Computed values

LiFe2Rh3O8 (P4_332, #212), temperature: 300, grain: 50
functional: Boltzmann equation in PET-OMat, on a structure that the potential relaxed and DFT didn't
mean phonon thermal conductivity κph at 300 K and 50 nm grain size from the Boltzmann transport equation with a machine-learned interatomic potential: 4.34 W m-1 K-1